reduced-density amorphous InGaZnO$_{4}$ (ρ = 4.75 g cm⁻³), In atom (bonded to 5 O at 2.08 to 2.13 Å), pristine, quenched model 7 | r2SCAN with semicore states (remark: such values missed their lab check, which had only other elements; a learned potential made the glass) | quadrupole coupling C_Q of ¹¹⁵In 139 MHz
a-InGaZnO (In:Ga:Zn = 2:1:1), In atom (bonded to 4 O and 1 H; to 6 O without the defect; 2.10 Å from the defect) at an O vacancy holding one H (charge +1; as H on metal; the missing O was bonded to 2 In and 1 Ga; nearest metals In at 2.1 Å, In at 2.4 Å, Zn at 2.6 Å, Ga at 2.7 Å and Zn at 3.1 Å) | HSE06 on r2SCAN geometries (remark: such values missed their lab check, which had only other elements; a learned potential made the glass) | quadrupole coupling C_Q of ¹¹⁵In -218 MHz
a-InGaZnO (In:Ga:Zn = 4:2:3), In atom (bonded to 5 O at 2.09 to 2.25 Å), pristine, quenched model 6 | HSE06 on r2SCAN geometries (remark: such values missed their lab check, which had only other elements; a learned potential made the glass) | quadrupole coupling C_Q of ¹¹⁵In -175 MHz